formula	case	functional	longest C–O bond in the adsorbed species [Å]	internal Al-Cl bond length of the adsorbate [Å]
Al(acac)Cl adsorbed on Al/Cu-terminated θ-CuAl2(101)	acac: acetylacetonate	rev-vdW-DF2	1.48	2.12